{"compound": "ordered Al0.25Ga0.75P0.75As0.25", "space_group": "Cm", "method": "PET-OMat-S (machine-learned potential)", "volume per atom [Å^3/atom]": 21.5}
{"compound": "ordered Mg0.7Cd0.1Zn0.2S0.6Se0.4", "space_group": "P1", "method": "DFT (PBE)", "hole effective mass mh* harmonically averaged over directions [m₀]": 0.758}
{"compound": "Bi3Sb", "space_group": "Cm", "system": "(010) surface plane, 6.8 Å thin film", "method": "DFT (PBE)", "mean nearest-neighbour distance [Å]": 2.945, "film thickness t from the outermost nuclear positions [Å]": 4.617, "shortest interatomic distance [Å]": 2.856}
{"compound": "ordered Sn0.2Ge0.2Si0.6", "space_group": "R3m", "system": "Sb_Si (site 2 of 6), substituted fraction x = 1/18", "method": "DFT (PBEsol)", "remark": "doubtful: it relaxed to a cell whose proportions differ from the given one's by over 8%", "near-Fermi-level density of states (DOS, window half-width ≈ 0.4 eV) [states/eV per atom]": 0.141}